{"formula": "amorphous mixed oxide of indium, gallium and zinc in the atomic proportions 3:2:1", "case": "O atom (neighbours In at 2.02 Å (which has 4 O), In at 2.07 Å (5 O), In at 2.19 Å (5 O); 2.58 Å from the defect) at an O vacancy (charge +2; the missing O was bonded to 4 In; nearest metals In at 2.3 Å, In at 2.5 Å, In at 2.6 Å, In at 2.9 Å and In at 3.2 Å), broadened by 1 eV, energy scale aligned to the experimental peak of ZnO", "xc": "r2SCAN with a full core hole", "remark": "such values missed their lab check; a learned potential made the glass", "O K-edge absorption onset at a cross section of 0.25 Mb [eV]": 530.54, "absorption-weighted mean photon energy ⟨E⟩ at the O K edge from 528 to 548 eV [eV]": 538.12, "O K-edge XAS peak position (1st of 3 peaks) [eV]": 532.3, "O K-edge absorption peak energy (2nd of 3 peaks) [eV]": 536.3, "energy of the 3rd of 3 peaks in the O K-edge XAS spectrum [eV]": 540.6}
{"formula": "a-GaZnO (Ga:Zn = 1:2)", "case": "O atom (of a hydroxyl; neighbours Ga at 1.94 Å (which has 5 O), Ga at 2.03 Å (6 O), Zn at 2.10 Å (4 O); H at 0.973 Å; 0.97 Å from the defect) at interstitial H (charge +1; as a hydroxyl; nearest metals Ga at 2.5 Å, Zn at 2.6 Å, Zn at 2.7 Å, Ga at 2.8 Å and Zn at 3.0 Å), broadened by 1 eV, energy scale aligned to the experimental peak of ZnO", "xc": "LAK with a full core hole on r2SCAN geometries", "remark": "such values missed their lab check; a learned potential made the glass; includes a lasting rearrangement of the glass", "O K-edge absorption onset at a cross section of 0.25 Mb [eV]": 533.98, "absorption-weighted mean photon energy ⟨E⟩ at the O K edge from 528 to 548 eV [eV]": 539.95, "O K-edge XAS peak position (1st of 3 peaks) [eV]": 536.2, "O K-edge absorption peak energy (2nd of 3 peaks) [eV]": 541.1, "energy of the 3rd of 3 peaks in the O K-edge XAS spectrum [eV]": 544.0}
{"formula": "low-density a-InGaZnO4 model with ρ = 5.53 g·cm⁻³", "case": "O atom (neighbours Ga at 1.83 Å (which has 4 O), Zn at 1.91 Å (4 O), Zn at 1.97 Å (4 O); 2.53 Å from the defect) at an O vacancy (charge 0; the missing O was bonded to 2 In and 2 Zn; nearest metals In at 1.6 Å, In at 1.9 Å, Zn at 2.4 Å, Zn at 3.1 Å and Ga at 3.6 Å), broadened by 1 eV, energy scale aligned to the experimental peak of ZnO", "xc": "LAK with a full core hole on r2SCAN geometries", "remark": "such values missed their lab check; a learned potential made the glass", "O K-edge absorption onset at a cross section of 0.25 Mb [eV]": 531.60, "absorption-weighted mean photon energy ⟨E⟩ at the O K edge from 528 to 548 eV [eV]": 538.22, "O K-edge XAS peak position (1st of 2 peaks) [eV]": 534.5, "O K-edge absorption peak energy (2nd of 2 peaks) [eV]": 543.8}
{"formula": "amorphous mixed oxide of indium, gallium and zinc in the atomic proportions 2:3:1", "case": "O atom (neighbours Ga at 1.82 Å (which has 4 O), Zn at 1.94 Å (4 O), In at 2.08 Å (5 O)), undefected host, quenched structure no. 8, broadening width 1 eV, energies corrected to reproduce the experimental peak in ZnO", "xc": "r2SCAN with a full core hole", "remark": "such values missed their lab check; a learned potential made the glass", "O K-edge absorption onset at a cross section of 0.25 Mb [eV]": 531.83, "absorption-weighted mean photon energy ⟨E⟩ at the O K edge from 528 to 548 eV [eV]": 538.81, "O K-edge XAS peak position (1st of 5 peaks) [eV]": 533.7, "O K-edge absorption peak energy (2nd of 5 peaks) [eV]": 535.6, "energy of the 3rd of 5 peaks in the O K-edge XAS spectrum [eV]": 538.6, "O K-edge XANES peak energy (peak 4 of 5) [eV]": 543.0}
{"formula": "amorphous mixed oxide of indium, gallium and zinc in the atomic proportions 1:4:1", "case": "O atom (neighbours Ga at 1.81 Å (which has 4 O), Zn at 1.92 Å (4 O), Zn at 1.97 Å (4 O); 2.63 Å from the defect) at an O vacancy (charge +2; the missing O was bonded to 2 Ga and 2 Zn; nearest metals Ga at 2.0 Å, Zn at 2.4 Å, Ga at 2.8 Å, Zn at 2.9 Å and Zn at 3.3 Å), broadened by 1 eV, energy scale aligned to the experimental peak of ZnO", "xc": "r2SCAN with half a core hole", "remark": "such values missed their lab check; a learned potential made the glass", "O K-edge absorption onset at a cross section of 0.25 Mb [eV]": 532.17, "absorption-weighted mean photon energy ⟨E⟩ at the O K edge from 528 to 548 eV [eV]": 539.15, "O K-edge XAS peak position (1st of 6 peaks) [eV]": 534.0, "O K-edge absorption peak energy (2nd of 6 peaks) [eV]": 535.8, "energy of the 3rd of 6 peaks in the O K-edge XAS spectrum [eV]": 537.4, "O K-edge XANES peak energy (peak 4 of 6) [eV]": 538.6}
{"formula": "amorphous mixed oxide of indium, gallium and zinc in the atomic proportions 2:1:3", "case": "O atom (neighbours Ga at 1.86 Å (which has 4 O), Ga at 1.96 Å (5 O), In at 2.24 Å (6 O), Ga at 2.33 Å (5 O)), undefected host, quenched structure no. 1, broadening width 1 eV, energies corrected to reproduce the experimental peak in ZnO", "xc": "r2SCAN with a full core hole", "remark": "such values missed their lab check; a learned potential made the glass", "O K-edge absorption onset at a cross section of 0.25 Mb [eV]": 532.52, "absorption-weighted mean photon energy ⟨E⟩ at the O K edge from 528 to 548 eV [eV]": 538.44, "O K-edge XAS peak position (1st of 2 peaks) [eV]": 534.4, "O K-edge absorption peak energy (2nd of 2 peaks) [eV]": 540.4}
{"formula": "amorphous mixed oxide of indium, gallium and zinc in the atomic proportions 1:3:6", "case": "O atom (neighbours Ga at 1.89 Å (which has 4 O), Zn at 1.93 Å (4 O), In at 2.07 Å (6 O)), undefected host, quenched structure no. 5, broadening width 1 eV, energies corrected to reproduce the experimental peak in ZnO", "xc": "r2SCAN with a full core hole", "remark": "such values missed their lab check; a learned potential made the glass", "O K-edge absorption onset at a cross section of 0.25 Mb [eV]": 532.02, "absorption-weighted mean photon energy ⟨E⟩ at the O K edge from 528 to 548 eV [eV]": 538.64, "O K-edge XAS peak position (1st of 4 peaks) [eV]": 533.7, "O K-edge absorption peak energy (2nd of 4 peaks) [eV]": 535.8, "energy of the 3rd of 4 peaks in the O K-edge XAS spectrum [eV]": 538.2, "O K-edge XANES peak energy (peak 4 of 4) [eV]": 541.3}
{"formula": "a-InZnO (In:Zn = 2:1)", "case": "O atom (neighbours Zn at 1.92 Å (which has 3 O), In at 2.06 Å (6 O), In at 2.09 Å (4 O); 2.63 Å from the defect) at an O vacancy (charge +2; the missing O was bonded to 3 In; nearest metals In at 2.4 Å, In at 2.5 Å, Zn at 2.8 Å, In at 3.2 Å and In at 3.4 Å), broadened by 1 eV, energy scale aligned to the experimental peak of ZnO", "xc": "LAK with a full core hole on r2SCAN geometries", "remark": "such values missed their lab check; a learned potential made the glass", "O K-edge absorption onset at a cross section of 0.25 Mb [eV]": 531.17, "absorption-weighted mean photon energy ⟨E⟩ at the O K edge from 528 to 548 eV [eV]": 538.15, "O K-edge XAS peak position (1st of 3 peaks) [eV]": 532.3, "O K-edge absorption peak energy (2nd of 3 peaks) [eV]": 536.1, "energy of the 3rd of 3 peaks in the O K-edge XAS spectrum [eV]": 540.8}